Computed values

Cs₂CaSe₂ (#72)
functional: PET-OMAD-S (machine-learned potential)
remark: without LO-TO splitting
highest optical phonon frequency at Γ: 271 cm⁻¹

Fe5Co3Pd2 (P4/mmm)
functional: DFT-r2SCAN
remark: without LO-TO splitting
highest optical phonon frequency at Γ: 299 cm⁻¹

FeIr4Rh3 (C2/m)
functional: PET-OMat-S (machine-learned potential)
remark: without LO-TO splitting
highest optical phonon frequency at Γ: 228 cm⁻¹

ordered Hf₀.₅Zr₀.₅B₂ (#191)
functional: MACE-MPA-0 (machine-learned potential)
remark: without LO-TO splitting
highest optical phonon frequency at Γ: 729 cm⁻¹